Calculated properties

1. loss of Br⁻ from AsOBr$_3$ on gas-phase electron attachment to leave neutral AsOBr$_2$: PBE0-D3(BJ)//ωB97X-D3(BJ) (remark: not checked against measurements) thermochemical reaction threshold ΔE(0 K) -1.07 eV
2. cubic GaAs, O$_\text{As}$-As$_\text{Ga}$ pair, charge +1, atom: Ga with 1 O at 2.00 Å and 3 As at 2.44 to 2.51 Å, 2.0 Å from the defect: r2SCAN net Bader charge on Ga in the ground state 0.92 e, defect-induced change in the Bader charge on gallium 0.25 e
3. gas-phase reaction SiH2(SMe2) → SiH2 + Me2S: a collision-limit estimate on CCSD(T)//PBE0-D3(BJ) (remark: not checked against measurements) upper-bound log10 k(p→∞) at 200 °C, with k in s⁻¹ 5.5, upper-bound log10 k(p→∞) at 300 °C, with k in s⁻¹ 7.5, upper-bound log10 k(p→∞) at 400 °C, with k in s⁻¹ 8.9
4. In1 Pd1 (Pm$\bar{3}$m, no. 221), at the r2SCAN equilibrium geometry: LAK + Boltzmann transport with a constant mean free path (remark: the same calculation in r2SCAN missed its lab check) Hall carrier concentration n$_H$ at 295 K (from the magnitude of the mean R$_H$) 9.15 ×10²² cm⁻³, Hall mobility per nanometre of carrier mean free path (T = 295 K) 0.748 cm² V⁻¹ s⁻¹
5. amorphous Si2N2O with 1.7 NH2, 3.4 OH and 3.4 NH per nm², MoCl5 adsorbed on a full inhibitor layer of (dimethylamino)trimethylsilane (bound by SiMe3(NMe2) + H* → SiC3H9* + C2H7N; 2.5 per nm²), 1.18 nm² cell: r2SCAN+rVV10 (remark: not checked against measurements; one patch of a glass that a learned potential made; the slab has a lower form) molecular adsorption energy, E(surface + molecule) − E(surface) − E(molecule) -0.58 eV
6. C1 N1 Ti2 (I4$_1$/amd, no. 141), ruthenium interstitial migration, ordered alloy: r2SCAN net atomic charge of Ru from Bader analysis, lowest-energy state 0.10 e, m_Ru, lowest-energy state 0.0 μ_B, defect-induced volume change upon relaxation, lowest-energy state 24.2 Å^3, shortest Ru–C interatomic distance in the most stable configuration 1.92 Å, shortest Ru–N interatomic distance in the most stable configuration 1.92 Å, shortest Ru–Ti interatomic distance in the most stable configuration 2.03 Å
7. surface reaction SiH$_3$_ads → SiH$_2$_ads + H_ads on tetragonal MoSi$_2$(110) terminated by both Mo and Si atoms: r2SCAN+rVV10//rev-vdW-DF2 (remark: the same calculation in rev-vdW-DF2 missed its lab check) E$_a$ from the adsorbed reactant 0.22 eV
8. clean W(110), reaction [C2H5O]* + Mo(CO)6 → [C2H5O]Mo(CO)5* + CO at a full inhibitor layer of ethanol (bound by EtOH → C2H5O* + ½ H2; 6.7 per nm²), in-plane cell area 1.48 nm², pressure of the gas 10 Pa: transition-state theory on r2SCAN+rVV10 (remark: not checked against measurements; from a constrained structure, not a true saddle; with estimated vibrations) log10 of the first-order pre-exponential factor for reaction of the adsorbed species in s⁻¹ at 250 °C 10.0, log10 of the forward rate constant from the adsorbed state (s⁻¹) at 250 °C -35.1
9. amorphous InGaZnO4 of low density (4.75 g/cm³), O atom (bonded to 3 In at 2.07 to 2.14 Å), defect-free, quenched sample 2: r2SCAN (remark: such values missed their lab check; a learned potential made the glass; the sign means little, as η is near 1) ¹⁷O quadrupole coupling constant (C_Q) -3.73 MHz, asymmetry parameter of the nuclear quadrupole interaction 0.99
10. hydroxyl-covered monoclinic HfO$_2$($\bar{1}$11) with OH densities of 2.3 nm⁻² (terminal) and 2.3 nm⁻² (bridging), Hf atom (in C4H12HfN2; bonded to 2 N, and to 4 O of the surface) of the adsorbed product of the step O-H* + O-Hf(NMe2)3* → (O)2Hf(NMe2)2* + HNMe2 (earlier: Hf(NMe2)4 binds at O-H and loses NMe2 as HNMe2), coverage 0.76 × 10¹⁴ cm⁻²: HSE06 ΔSCF on r2SCAN+rVV10 geometries (remark: its lab check passed, but had no case like this; its calibration, in a metal, may not carry over; the product may have lower forms; less sure for a transition metal in a compound) Hf 4f7/2 XPS binding energy referred to the vacuum level of the surface before adsorption and calibrated to a single measured peak 20.31 eV
11. cubic In$_2$O$_3$, B$_\text{In}$, 24d Wyckoff site, 6-fold oxygen coordination, average distance 2.19 Å, chemical potentials equal to those of the pure elements: r2SCAN with HSE06 band edges (remark: not checked against measurements) formation energy with the Fermi level at midgap 0.55 eV, thermodynamically stable charge state at E$_F$ = E$_{VBM}$ + E$_g$/2 0.00 e
12. Hf1 O4 Zr1 (Pc, no. 7), V$_\text{O}$-C$_\text{O}$ pair, polar orthorhombic phase, Hf and Zr in alternate (001) planes, charge +3, spin 1/2, on the O site with 1 Hf and 2 Zr at a mean 2.11 Å and the O site with 2 Hf and 1 Zr at a mean 2.11 Å, about C1 symmetry, nucleus: O with 1 C at 1.40 Å, 1 Hf at 2.17 Å and 2 Zr at 2.21 to 2.28 Å, 1.4 Å from the atom with the most spin: DD-PBE0 on HSE06 geometries ¹⁷O Fermi contact term -8.30 MHz, ¹⁷O dipolar hyperfine coupling T (A∥ = a$_{iso}$ + 2T) -15.9 MHz, ¹⁷O NQCC -6.32 MHz, ∫(ρ↑ − ρ↓) dV over the atom's Voronoi cell 0.096 electrons
13. amorphous multicomponent oxide with In, Ga and Zn cations in a mole ratio of 2:1:1, random O atom, free of defects: LAK with a full core hole on r2SCAN geometries (remark: such values missed their lab check; a learned potential made the glass) mean of 32 site-resolved O K-edge NEXAFS onsets (threshold of 0.25 Mb, spectra broadened by 1 eV and calibrated to the experimental peak of ZnO) 531.67 eV, photon energy at which the O K-edge absorption cross-section rises to 0.25 Mb (lowest of 32 sites, 1 eV broadening, calibrated on the experimental ZnO peak) 530.79 eV, highest O K-edge XAS onset energy among 32 sites (at a cross section of 0.25 Mb, broadened by 1 eV, aligned to the experimental ZnO peak) 532.64 eV, 1σ dispersion in the onset position of the oxygen K absorption edge over 32 sites 0.43 eV, mean O K-edge absorption threshold energy over the 4 sites coordinated to 2 In and 1 Ga (defined at 0.25 Mb, 1 eV broadening, energy axis calibrated on the measured ZnO peak) 531.74 eV, O K-edge XAS leading-edge position at a cross section of 0.25 Mb, averaged across the 4 absorbing atoms each bonded to 2 In, 1 Ga and 1 Zn, with 1 eV broadening and energies calibrated to the measured ZnO peak 531.87 eV
14. Al1 Sc1 (Pm$\bar{3}$m, no. 221), F$_\text{i}$, lowest-energy site, F coordinated by 2 Al and 4 Sc: r2SCAN Bader charge on F -1.04 e, Bader atomic volume of fluorine 10.9 Å^3
15. pseudomorphic Al0.25Ga0.75As on GaAs(001), mean line of the regular Ga atoms inside the Al0.25Ga0.75As in a stack: HSE06 ΔSCF (remark: one small model of the interface; the alloy is an ordered stand-in; includes this model's interface dipole) ΔBE(Ga 2p) vs. the GaAs interior mean 0.04 eV
16. Mo (Im$\bar{3}$m, no. 229), solute element W at the (110)-oriented free surface, W incorporated in the step-edge row by replacing one Mo, W–W spacing 8.1 Å along the step, steps running along [1$\bar{1}$1] between 11.5 Å terraces on non-reconstructed vicinal (5 4 $\bar{1}$): PBEsol (remark: converged only to about 0.04 eV) WF shift vs. the pristine surface 0.04 eV